Calculated properties

With BLYP, we obtain for OSY (space group C2/m) (ordered Cm structure with 54% unlike-atom pairs) an energy measured from that of the Cm ordering with an unlike-pair fraction of 82% of 290.6 meV atom⁻¹.